Crystal  Case  Theory  Remark  Result
the aqueous reaction H2O + SiH2(OH)(OSiH3) → SiH2(OH)2 + SiH3(OH)  undissociated molecules at 1 mol/L in pure water, no explicit solvent  LC-ωPBE-D3(BJ)/SMD//B3LYP-D4  checked against only a few measurements  Gibbs free energy of reaction at 25 °C 6.6 kJ mol⁻¹
the aqueous reaction H2O + [Si(OH)3(OGa(OH)3)]⁻ → Si(OH)4 + [Ga(OH)4]⁻  undissociated molecules at 1 mol/L in pure water, no explicit solvent  PBE0-D3(BJ)/SMD//B3LYP-D4  checked against only a few measurements  Gibbs free energy of reaction at 25 °C 19.9 kJ mol⁻¹
the aqueous reaction H2O + SiH(SiH3)3 → Si(OH)(SiH3)3 + H2  undissociated molecules at 1 mol/L in pure water, no explicit solvent  PBE0-D3(BJ)/SMD//B3LYP-D4  checked against only a few measurements  Gibbs free energy of reaction at 25 °C -27.4 kJ mol⁻¹
the aqueous reaction NH3 + Hf(OH)3(OHf(OH)3) → Hf(OH)3(NH2) + Hf(OH)4  undissociated molecules at 1 mol/L in pure water, no explicit solvent  r2SCAN-D4/SMD//B3LYP-D4  checked against only a few measurements  Gibbs free energy of reaction at 25 °C 82.3 kJ mol⁻¹
HF + GeH₂(SiH₃)₂ → GeH₂F(SiH₃) + SiH₄ (in water)  non-ionized species at 1 mol·L⁻¹ in pure water, solvent not modeled explicitly  ωB97M-V/C-PCM//B3LYP-D4  checked against only a few measurements  Gibbs free energy of reaction at 25 °C -32.1 kJ mol⁻¹
HF + SiCl(OH)(OSiH₃)₂ → HCl + SiF(OH)(OSiH₃)₂ (in water)  non-ionized species at 1 mol·L⁻¹ in pure water, solvent not modeled explicitly  ωB97M-V/SMD//B3LYP-D4  checked against only a few measurements; the continuum hydrates HF too weakly  Gibbs free energy of reaction at 25 °C -44.0 kJ mol⁻¹; change in electronic energy on reaction -39.0 kJ mol⁻¹
reaction between HCl and Al(OH)₂(OAlF₂(H₂O))(H₂O) in water yielding AlF₂Cl(H₂O) and Al(OH)₃(H₂O)  non-ionized species at 1 mol·L⁻¹ in pure water, solvent not modeled explicitly  r2SCAN-D4/SMD//B3LYP-D4  checked against only a few measurements  Gibbs free energy of reaction at 25 °C 10.9 kJ mol⁻¹
NH₂OH + Si(OH)(NH₂)₂(NHSiH₃) → Si(OH)(NH₂)₂(ONH₂) + SiH₃(NH₂) (in water)  non-ionized species at 1 mol·L⁻¹ in pure water, solvent not modeled explicitly  LC-ωPBE-D3(BJ)/SMD//B3LYP-D4  checked against only a few measurements  Gibbs free energy of reaction at 25 °C -21.7 kJ mol⁻¹
reaction NH₃ + Si(OH)₃(OSiF(OH)₂) → SiF(OH)₂(NH₂) + Si(OH)₄ in aqueous solution  non-ionized species at 1 mol·L⁻¹ in pure water, solvent not modeled explicitly  ωB97M-V/SMD//B3LYP-D4  checked against only a few measurements  Gibbs free energy of reaction at 25 °C 42.1 kJ mol⁻¹; change in electronic energy on reaction 49.7 kJ mol⁻¹
reaction H₂O₂ + Sn(OH)₃(OGa(OH)₂(H₂O)) → Sn(OH)₃(OOH) + Ga(OH)₃(H₂O) in aqueous solution  non-ionized species at 1 mol·L⁻¹ in pure water, solvent not modeled explicitly  LC-ωPBE-D3(BJ)/SMD//B3LYP-D4  checked against only a few measurements  Gibbs free energy of reaction at 25 °C 21.9 kJ mol⁻¹
aqueous reaction HOOCCOOH + In(OH)2(OIn(OH)2(H2O))(H2O) → In(OH)2(OC(O)(C(O)(OH)))(H2O) + In(OH)3(H2O)  non-ionized species at 1 mol·L⁻¹ in pure water, solvent not modeled explicitly  LC-ωPBE-D3(BJ)/SMD//B3LYP-D4  checked against only a few measurements  Gibbs free energy of reaction at 25 °C -9.5 kJ mol⁻¹
reaction HF + Si(OH)₃(OP(O)(OH)₂) → P(O)F(OH)₂ + Si(OH)₄ in aqueous solution  non-ionized species at 1 mol·L⁻¹ in pure water, solvent not modeled explicitly  PBE0-D3(BJ)/SMD//B3LYP-D4  checked against only a few measurements; the continuum hydrates HF too weakly  Gibbs free energy of reaction at 25 °C -13.6 kJ mol⁻¹
reaction between H₂O₂ and Y(OH)₂(OY(OH)₂(H₂O))(H₂O) in water yielding Y(OH)₂(OOH)(H₂O) and Y(OH)₃(H₂O)  non-ionized species at 1 mol·L⁻¹ in pure water, solvent not modeled explicitly  r2SCAN-D4/SMD//B3LYP-D4  checked against only a few measurements  Gibbs free energy of reaction at 25 °C 26.4 kJ mol⁻¹
HF + SiCl(OSiH₃)₃ → SiFCl(OSiH₃)₂ + SiH₃(OH) (in water)  non-ionized species at 1 mol·L⁻¹ in pure water, solvent not modeled explicitly  LC-ωPBE-D3(BJ)/SMD//B3LYP-D4  checked against only a few measurements; the continuum hydrates HF too weakly  Gibbs free energy of reaction at 25 °C -15.2 kJ mol⁻¹
the aqueous reaction HOCl + SiH(OSiH3)3 → HCl + Si(OH)(OSiH3)3  undissociated molecules at 1 mol/L in pure water, no explicit solvent  DLPNO-CCSD(T)/CBS//B3LYP-D4 plus ωB97M-V/SMD solvation  checked against only a few measurements  Gibbs free energy of reaction at 25 °C -364.1 kJ mol⁻¹
H₂O + SiH₂(GeH₃)₂ → SiH₂(OH)(GeH₃) + GeH₄ (in water)  non-ionized species at 1 mol·L⁻¹ in pure water, solvent not modeled explicitly  ωB97M-V/SMD//B3LYP-D4  checked against only a few measurements  Gibbs free energy of reaction at 25 °C -59.7 kJ mol⁻¹; change in electronic energy on reaction -42.2 kJ mol⁻¹
aqueous reaction CH3C(O)OOH + H15FOSi10 (SMILES O[Si]1(F)[SiH]2[SiH2][SiH]3[SiH2][SiH]([SiH2]2)[SiH2][SiH]1[SiH2]3) → CH3COOH + H15FO2Si10 (SMILES O[Si]1(F)O[SiH]2[SiH2][SiH]3[SiH2][SiH]([SiH2]2)[SiH2][SiH]1[SiH2]3)  non-ionized species at 1 mol·L⁻¹ in pure water, solvent not modeled explicitly  ωB97M-V/SMD//B3LYP-D4  checked against only a few measurements  Gibbs free energy of reaction at 25 °C -520.3 kJ mol⁻¹; change in electronic energy on reaction -526.9 kJ mol⁻¹
HF + Hf(OH)₃(NH₂) → NH₃ + HfF(OH)₃ (in water)  non-ionized species at 1 mol·L⁻¹ in pure water, solvent not modeled explicitly  DLPNO-CCSD(T)/CBS//B3LYP-D4 plus ωB97M-V/SMD solvation  checked against only a few measurements; the continuum hydrates HF too weakly  Gibbs free energy of reaction at 25 °C -117.7 kJ mol⁻¹
H₂O + GeH(SiH₃)₃ → H₂ + Ge(OH)(SiH₃)₃ (in water)  non-ionized species at 1 mol·L⁻¹ in pure water, solvent not modeled explicitly  r2SCAN-D4/SMD//B3LYP-D4  checked against only a few measurements  Gibbs free energy of reaction at 25 °C 12.1 kJ mol⁻¹
aqueous reaction HF + H4F2O3Si3 (SMILES F[Si]1(F)O[SiH2]O[SiH2]O1) → SiF3(OSiH2OSiH2OH)  non-ionized species at 1 mol·L⁻¹ in pure water, solvent not modeled explicitly  ωB97M-V/C-PCM//B3LYP-D4  checked against only a few measurements  Gibbs free energy of reaction at 25 °C -7.5 kJ mol⁻¹
the aqueous reaction Si(NH2)(NHSiH3)3 + H3PO4 → NH3 + Si(NHSiH3)3(OP(O)(OH)2)  undissociated molecules at 1 mol/L in pure water, no explicit solvent  PBE0-D3(BJ)/SMD//B3LYP-D4  checked against only a few measurements  Gibbs free energy of reaction at 25 °C -39.7 kJ mol⁻¹
HF + SiH₃(GeH₃) → SiH₃F + GeH₄ (in water)  non-ionized species at 1 mol·L⁻¹ in pure water, solvent not modeled explicitly  ωB97M-V/SMD//B3LYP-D4  checked against only a few measurements; the continuum hydrates HF too weakly  Gibbs free energy of reaction at 25 °C -100.3 kJ mol⁻¹; change in electronic energy on reaction -94.6 kJ mol⁻¹
transformation of SiF₂(NH₂)₂ plus H₃PO₄ into NH₃ plus SiF₂(NH₂)(OP(O)(OH)₂) under aqueous conditions  non-ionized species at 1 mol·L⁻¹ in pure water, solvent not modeled explicitly  PBE0-D3(BJ)/SMD//B3LYP-D4  checked against only a few measurements  Gibbs free energy of reaction at 25 °C -23.0 kJ mol⁻¹
reaction HF + Ti(OH)₃(OHf(OH)₃) → HfF(OH)₃ + Ti(OH)₄ in aqueous solution  non-ionized species at 1 mol·L⁻¹ in pure water, solvent not modeled explicitly  ωB97M-V/SMD//B3LYP-D4  checked against only a few measurements; the continuum hydrates HF too weakly  Gibbs free energy of reaction at 25 °C -40.9 kJ mol⁻¹; change in electronic energy on reaction -20.8 kJ mol⁻¹